r²SCAN+SOC predicts that VTe2 in P-3m1 (+1.2% shear strain between [1-100] and [0001]) has a maximum absolute site-resolved orbital moment m_orb of 0.023 μ_B.

r²SCAN+SOC predicts that trigonal ZrNb2ReS8 in P3m1 (ε_biax = +1.6% in the (0001) plane) has a maximum absolute site-resolved orbital moment m_orb of 0.016 μ_B.

PBEsol+SOC gives tetragonal Mg4Mn4Si3Ge in I4mm (+1.5% axial strain in the [110] direction) (remark: not the ground state) a maximum absolute site-resolved orbital moment m_orb of 0.024 μ_B.